{"compound": "W at the (11-21)[1-100] symmetric tilt grain boundary in hcp Ru", "system": "most stable site, one solute atom per 0.84 nm²", "method": "DFT-r2SCAN", "r_min(W–Ru) measured from the solute [Å]": 2.57, "Bader charge of the W solute [e]": 0.91, "Voronoi cell volume of the W solute [Å³]": 13.9}